DFT results

## wollastonite (CaSiO₃) (space group P1̄, triclinic), substitutional In impurity at the Si site (site 2 of 3), substituted fraction x = 1/6
r²SCAN+rVV10 results
remark: doubtful: it includes the strain energy of another functional's geometry
substitution energy: 8.19 eV